Simulation summary

Within HSE06 on r²SCAN+rVV10 geometries, a free-standing (110) slab of tetragonal (P42/nmc) Hf0.5Zr0.5O2 with 4 cation layers (orientation given in the axes of a 3.6 × 3.6 × 5.2 Å cell, Hf planes alternating with Zr planes, 2 H2O per surface, in-plane cell area 26 Å²) (remark: not checked against measurements) is found to have an energy relative to the bulk monoclinic (P21/c) phase and free H2O at 0 K of 72.8 meV per cation and an energy of the crystal that it was cut from relative to the bulk monoclinic (P21/c) phase of 124.8 meV per cation.
Within PBEsol on r²SCAN+rVV10 geometries, a Pca2_1 ZrO2 (010) slab in vacuum (6 cation layers) (c-axis polarization, 3 H2O added to each side of the slab, in-plane cell area 27 Å²) (remark: not checked against measurements) is found to have an energy relative to the bulk monoclinic (P21/c) phase and free H2O at 0 K of -105.1 meV per cation and an energy of the crystal that it was cut from relative to the bulk monoclinic (P21/c) phase of 52.3 meV per cation.
a free-standing (100) film of 6 cation layers cut from non-polar orthorhombic (Pbcn) HfO2 (indexed on a 4.9 × 5.7 × 5.2 Å cell, with 1 H2O taken up on each face per 30 Å² cell) was studied in HSE06 on r²SCAN+rVV10 geometries (remark: not checked against measurements), where its energy relative to the bulk monoclinic (P21/c) phase and free H2O at 0 K equals 344.6 meV per cation and its energy of the crystal that it was cut from relative to the bulk monoclinic (P21/c) phase equals 65.5 meV per cation.